formula	system	theory	remark	E_sol(Ba) per Ba, rocksalt BaO absorbed, monoclinic ZrO₂ expelled [eV per Ba]
freestanding (101)-oriented tetragonal ZrO₂ (P42/nmc) thin film with a thickness of 6 cation layers	indexed on a 3.6 × 3.6 × 5.2 Å cell, bare, doped with 1 Ba for Zr and 1 O vacancy per 45 Å² cell, dopants in the second cation layer	one-shot HSE06 on r²SCAN+rVV10 orbitals and geometries	not checked against measurements	-0.004